Calculated properties

| Crystal | Space group | System | Method | Remark | Result |
|---|---|---|---|---|---|
| La1 Rb1 S4 | P4/nbm, No. 125 | - | HSE06 | - | calculated band gap Eg 2.32 eV |
| Sr2Cu(PO4)2 | C2/m | - | r2SCAN+U | - | modulus of elasticity in shear 31.1 GPa; modulus of elasticity 81.9 GPa |
| distorted infinite-layer CaFeO2 | - | start: r²SCAN | G0W0 from r2SCAN | - | G0W0 quasiparticle band gap (r2SCAN starting point) 1.92 eV; spin-conserving Eg^dir (G0W0/r²SCAN) 1.98 eV; CBM spin splitting (G0W0, r²SCAN starting point) 0.00 eV; valence band edge spin splitting (G0W0 on r2SCAN) 0.00 eV |
| Cu2 Mg1 S2 Se2 Si1 | C2, No. 5 | - | HSE06+D3 | - | net magnetic moment μ 0.00 μB per atom |
| As4 In2 Sn1 Zn1 | I-42m, No. 121 | - | r2SCAN | - | ΔHf -0.32 eV atom⁻¹ |
| RaIn2P2 | P63/mmc | - | HSE06 | - | calculated smallest direct gap 0.52 eV |
| RbMg(CO3)F | P-62m | - | r2SCAN | - | net magnetic moment μ 0.00 μB per atom |
| O8 Si3 Sr2 | P21/c, No. 14 | - | r2SCAN0, of the electrons alone, at long wavelengths | - | optical birefringence 0.024; n 1.576 |
| Rh1 Y2 Zr2 | I4/mmm, No. 139 | - | r2SCAN | - | ΔHf -0.21 eV atom⁻¹ |
| BaGa12O19 | P63/mmc | - | r2SCAN+rVV10 | - | theoretical density 6.38 g cm⁻³; energy relative to competing phases -10 meV/atom; energy of cohesion 5.14 eV atom⁻¹ |
| Ca3 In1 N3 | P63/m, No. 176 | - | r2SCAN | - | modulus of elasticity in shear 52 GPa; modulus of elasticity 129 GPa |
| Sr2Ti3O8 | Cmm2 | - | HSE06 | - | total (electronic + ionic) dielectric constant 71.4 |
| Hf2 O1 | Pnnm, No. 58 | - | r2SCAN | - | charge-current spin polarization Pj (majority spin positive) 0.00 %; lowest plasma frequency ωp along any direction 2.47 eV; maximum plasma frequency over all directions 3.69 eV; resistivity–MFP product 25.5 10⁻¹⁶ Ω m²; (ρλ)_min (best transport axis) 19.4 10⁻¹⁶ Ω m²; resistivity–mean free path product along the least favorable axis 39.4 10⁻¹⁶ Ω m² |
| Ba1 Lu2 Te4 | Pnma, No. 62 | - | r2SCAN | - | total (electronic + ionic) dielectric constant 15.2 |
| N1 Nb1 Ta1 | P4/nmm, No. 129 | - | Eliashberg theory (on r2SCAN's linear response, with PBEsol's spin-orbit correction) | - | Sommerfeld coefficient γ (r2SCAN, SOC-corrected where applicable) 5.33 mJ/(mol K²); superconducting transition temperature from anisotropic Eliashberg theory in r2SCAN, including any correction for spin-orbit coupling 3.7 K; electron-phonon coupling constant 0.574; r2SCAN-based isotropic Migdal–Eliashberg critical temperature corrected for spin-orbit interaction where applicable 2.7 K; superconducting gap variation across the Fermi surface (r2SCAN, SOC-corrected where applicable) 101 %; clean-limit London penetration depth (r2SCAN, with any spin-orbit correction) 46 nm |
| Cl8 Li3 Mn2 | C2/m, No. 12 | - | r2SCAN+U+rVV10 | - | average volume per atom 20.1 Å3/atom |
| Ge1 Te4 Zn2 | I-42m, No. 121 | - | r2SCAN+rVV10 | - | bulk elastic modulus 35 GPa |
| wolframite-type manganese molybdate | - | - | HSE06 with spin-orbit coupling where it matters, over all directions | without spin-orbit coupling | electron effective mass m* 2.56 m₀ |
| Cd2TeS | P3m1 | - | HSE06+D3 | - | calculated band gap Eg 0.93 eV |
| Ag2GeTeS2 | Imm2 | - | ensemble Monte Carlo (on r2SCAN's valleys corrected by HSE06) | - | percentage fall in electron velocity from its maximum on doubling the field 14 %; electron peak velocity v_peak 1.23 10⁷ cm/s; applied field needed to bring electrons to 90% of their highest drift velocity 9.1 kV/cm; Monte Carlo electron mobility along the field 1600 cm2/V·s; mean electron velocity over the first 50 nm of travel (E = 100 kV/cm) 1.94 10⁷ cm/s |
| Ba1 Ge1 S3 | P21/c, No. 14 | - | r2SCAN | - | ΔHf -1.34 eV atom⁻¹ |
| Fe1 Pd4 (121) | I4/m, No. 87 | - | r2SCAN | - | surface energy 1.52 J m-2 |
| zinc orthostannate | Pnma, No. 62 | - | r2SCAN | - | κph,a (300 K, r2SCAN BTE) 4.38 W/(m·K); lattice contribution to the thermal conductivity along b at 300 K (Boltzmann transport, r2SCAN meta-GGA) 6.69 W/(m·K); r2SCAN BTE lattice thermal conductivity along c at 300 K 7.56 W/(m·K); phonon mean free path at 50% cumulative lattice thermal conductivity at 300 K (BTE, r2SCAN) 38.0 nm; isotropic average of the lattice thermal conductivity tensor at 300 K without isotopic disorder (phonon Boltzmann equation, r2SCAN meta-GGA) 6.41 W/(m·K); Γ_4ph/Γ_total of heat-carrying phonons at 300 K (r2SCAN, BTE) 10.8 % |
| In3 Se2 Te2 | C2/m, No. 12 | - | r2SCAN+rVV10 | - | bulk elastic modulus 46 GPa |